crystal, space group, method, result, lab value
Sr2BaO3, P-3m1, r2SCAN+rVV10, theoretical density 5.47 g/cc; energy relative to competing phases 20 meV per atom; energy of cohesion 5.40 eV atom⁻¹, -
AlCo3Mn2, Cmmm, r²SCAN, theoretical density 7.63 g/cc; energy relative to competing phases 35 meV per atom; energy of cohesion 4.30 eV atom⁻¹; electronic density of states at the Fermi level N(EF) 0.36 per eV per atom, -
Ga2Au2La, P4/nmm, r²SCAN, theoretical density 10.72 g/cc; energy relative to competing phases -20 meV per atom; energy of cohesion 4.05 eV atom⁻¹; electronic density of states at the Fermi level N(EF) 0.54 per eV per atom, -
Pb3Se2O6I2, C2/c, r²SCAN, theoretical density 6.56 g/cc; energy relative to competing phases -8 meV per atom; energy of cohesion 3.59 eV atom⁻¹, Pb3Se2O6I2 (monoclinic): density 6.84 g/cm³ (calculated from X-ray cell)